Computed values

crystal; functional; remark; rate per path of exchange with a surface atom (25 °C) [s⁻¹]; rate per path of exchange with a surface atom (100 °C) [s⁻¹]; rate per path of exchange with a surface atom (250 °C) [s⁻¹]; rate per path of exchange with a surface atom (400 °C) [s⁻¹]
single Ta adatom on the Mo(211) surface; transition-state theory on r²SCAN+rVV10; "this method missed its lab check on barriers; the program warned about an electronic state; the slab's magnetism may be an artefact; the prefactor is assumed, and may be tenfold off"; 5.4e-11; 1.8e-06; 0.27; 200
single Co atom adsorbed on a pseudomorphic Cu bilayer on Rh(111); transition-state theory on PBEsol; "not checked against measurements; the added element's arrangement is assumed; the prefactor is assumed, and may be tenfold off"; 1.3e+07; 1.5e+08; 2.6e+09; 1.2e+10
single Cu adatom on Zn-substituted Al(111) (Zn in 1/4 of the top layer); transition-state theory on PBEsol with r²SCAN+rVV10's prefactor; "not checked against measurements; the added element's arrangement is assumed; the prefactor is assumed, and may be tenfold off; only a scale, as the barrier is under 3 kT"; 1.7e+12; 1.9e+12; 2.2e+12; 2.3e+12
single Ge adatom on the W(100) surface; transition-state theory on PBEsol with r²SCAN+rVV10's prefactor; "the same calculation in r2SCAN+rVV10 missed its lab check on barriers; the prefactor is assumed, and may be tenfold off"; 1.5e-22; 1.3e-15; 1.1e-07; 0.0027
single W adatom on the Mg(0001) surface; transition-state theory on PBEsol with r²SCAN+rVV10's prefactor; "the same calculation in r2SCAN+rVV10 missed its lab check on barriers; the adatom is metastable, as it's lower once it enters or rearranges the surface; the prefactor is assumed, and may be tenfold off; only a scale, as the barrier is under 3 kT"; 2.5e+11; 3.5e+11; 5.1e+11; 6.2e+11
a single Cr adatom on Cu(110); transition-state theory on PBEsol with r²SCAN+rVV10's prefactor; "the same calculation in r2SCAN+rVV10 missed its lab check on barriers; the prefactor is assumed, and may be tenfold off"; 1.8e+07; 1.9e+08; 2.7e+09; 1.2e+10
single Cu adatom on a pseudomorphic Cu overlayer one atomic layer thick on Pt(111); transition-state theory on RPBE with r²SCAN+rVV10's prefactor; "not checked against measurements; the added element's arrangement is assumed; the prefactor is assumed, and may be tenfold off"; 650; 55000; 8.6e+06; 1.4e+08
single Os adatom on the Ru(10-10) surface; transition-state theory on PBEsol; "the same calculation in r2SCAN+rVV10 missed its lab check on barriers; functionals disagree on its spin; the prefactor is assumed, and may be tenfold off"; 1.7e-17; 1.3e-11; 6.3e-05; 0.32